Simulation summary

Within BEEF-vdW, Co-site Ir in L21 AlCo2Nb (1 of 16 replaced) is found to have a substitution energy of -0.39 eV.
Within DFT (r2SCAN), Te substituting for Sb (site 5 of 5) in In7P2Sb5 [P1] (1 in 10) (remark: doubtful) is found to have a substitution energy of 0.07 eV.
Within hybrid DFT (HSE06), Ba-site Pb in UBaO4 [Pbcm] (1 of 4 replaced) is found to have a substitution energy of 4.65 eV.
Within r2SCAN+SOC, Au substituting for Pd in Sc4PdNi3 [R-3m] (1 in 4) (remark: doubtful: it includes the strain energy of another functional's geometry) is found to have a substitution energy of 0.10 eV.
Within DFT (PBEsol), Pd-site Ni in PdY2As2 [P63mc] (1 of 8 replaced) is found to have a substitution energy of 0.31 eV.
Within DFT (LDA), Zn-site Ag (site 1 of 3) in Zn11Ca [I41/amd] (1 of 22 replaced) (remark: doubtful: it includes the strain energy of another functional's geometry) is found to have a substitution energy of -0.27 eV.
Within HSE06+D3(BJ), Se-site Br in W3TaS6Se2 [Pmm2] (1 of 4 replaced) (remark: doubtful: it includes the strain energy of another functional's geometry) is found to have a substitution energy of -0.27 eV.
Pt-site Pd (next to 6 Te) in Pt2Te3 [R-3m] (1 of 16 replaced) was studied in DFT (r2SCAN), where its substitution energy equals 0.36 eV.
Within DFT (PBEsol), Ge-site Co in chalcopyrite-type ZnGeP2 (1 of 8 replaced) is found to have a substitution energy of 1.00 eV.
Within DFT (r2SCAN), Ti-site Hf in Ni7Ti [Fm-3m] (1 of 4 replaced) (remark: doubtful) is found to have a substitution energy of 0.23 eV.
Cd substituting for In (next to 4 In and 2 Se) in In2Se [C2/m] (1 in 16) was studied in hybrid DFT (HSE06), where its substitution energy equals 0.00 eV.
Pd-site Pt in ZnCu6Pd [P-6m2] (1 of 6 replaced) was studied in PET-OMat-S (machine-learned potential), where its substitution energy equals -0.18 eV.